DFT results

CO2 (C2/c)
functional: r²SCAN
hole mass (harmonic mean over directions): 1.816 m_e

ZrWO5 (I4mm)
functional: PBEsol
lowest optical phonon at the zone centre (negative if imaginary): -164.7 cm⁻¹
mean electronic relative permittivity: 4.151
long-wavelength refractive index (mean over directions): 2.037